r2SCAN+rVV10 gives a Xe atom (bonded to Ti of the surface) of reacted XeF2 (split into Xe (on Ti) and 2 × F (on Ti)) on clean (100) surface of TiN (coverage 0.86 per nm²) (remark: other products may be lower) a bond length Xe-Ti (to the surface) of 3.26 Å and a height above the adsorbate-free surface's top heavy atom of 3.1 Å.